With HSE06 on r2SCAN geometries, we obtain for a Zn atom (bonded to 4 O; 3.93 Å from the defect) at interstitial H (charge -1; as a hydroxyl; nearest metals Zn at 2.6 Å, In at 2.6 Å, In at 2.7 Å, Ga at 3.0 Å and In at 3.4 Å) in amorphous InGaZnO₄ cooled from the melt at 270 K/ps (remark: such values missed their lab check; a learned potential made the glass; metals trap two of the electrons, and in HSE06 such forms are almost never as stable as charge +1) an electric quadrupole interaction constant C_Q(⁶⁷Zn) of 43.3 MHz.